Within r2SCAN+rVV10, Sb4AlNAs4 (No. 82) is found to have an electronic DOS in a window of about ±0.2 eV centered on the Fermi energy of 0.074 states/eV per atom.